Computed values

Compound & Symmetry & System & measured & Method & Remark & Bulk modulus B$_{0}$ [GPa] \\
\hline
LaFe$_{2}$Pb & P6$_{3}$/mmc & - & - & MACE-MPA-0 (machine-learned potential) & - & 55 \\
MnRh2Al4 & R-3m & - & - & PET-OMat-S (machine-learned potential) & - & 140 \\
BeHgSnSe$_{4}$ & I-4 & - & - & DFT (r2SCAN) & - & 40 \\
Hf$_{2}$PtSi$_{2}$ & C2/m & fixed Hf$_{2}$NiSi$_{2}$ cell & - & DFT (PBEsol) & - & 230 \\
Mg$_{3}$NbAu$_{4}$ & P4/mmm & - & - & DFT (PBEsol) & - & 113 \\
Hf$_{5}$Cr & Cmmm & - & - & SevenNet-0 (machine-learned potential) & doubtful: it relaxed to a cell whose proportions differ from the given one's by over 8% & 123 \\
HfN & P6$_{3}$/mmc & P63/mmc before relaxation & HfN (Fm-3m): bulk modulus 260 GPa & SOGGA11 & - & 277 \\
Hf$_{5}$Sb$_{4}$ & P6$_{3}$/mcm & - & - & DFT (r2SCAN) & - & 118 \\
Ir$_{2}$PtCu & P4/mmm & - & - & DFT (PBEsol) & - & 291 \\
PdZn & Pmmn & - & - & hybrid DFT (HSE06) & - & 123 \\
Ru4Rh3 & I4/mmm & - & - & PET-OMat-S (machine-learned potential) & - & 273 \\
Li$_{2}$BaCrO$_{4}$ & I-42m & - & - & hybrid DFT (HSE06) & - & 82 \\
NaIn$_{3}$ & Pm-3m & - & - & DFT (PBEsol) & - & 35 \\
LiSrHfNbO$_{6}$ & F-43m & - & - & SOGGA11 & - & 170 \\
Ti$_{2}$FeGa & F-43m & fixed Mn$_{2}$FeGa cell & - & PET-OMat-S (machine-learned potential) & - & 283 \\
K$_{2}$TiBr$_{6}$ & I4/m & - & - & PET-OMat-S+D3(BJ) (machine-learned potential) & - & 16 \\